interstitial-type H defect near the interface of a monoclinic HfO2(001) layer on non-crystalline SiO2, 1.5 Å into the amorphous SiO2 from interface 1, bonded to 1 O at charge +1, bonded to 1 Si at charge -1 | HISS (remark: one site in one model; a metastable level in HSE06; the H stays a proton, with its electrons on the stack's own atoms; the same calculation in HSE06 missed its lab check) | transition level above valence band of monoclinic HfO2 (+1/0) 5.94 eV | transition level above valence band of monoclinic HfO2 (0/-1) 3.51 eV